Computed values

We ran HSE06 on Zr substitution at W paired with a neighbouring H adatom, free-standing 2D 2H-WSe2 (remark: the same atoms are lower as another defect; such sites, shapes and spins missed their lab check) and found that its distance from the Zr atom to its nearest neighbour, H (charge 0) is 2.04 Å, its Bader charge of the Zr atom (charge 0) is 1.75 e, its distance from the H atom to its nearest neighbour, Se (charge 0) is 1.59 Å, its Bader charge of the H atom (charge 0) is -0.09 e, its net spin moment (charge -1) is 0.0 μB and its distance from the Zr atom to its nearest neighbour, H (charge -1) is 2.02 Å.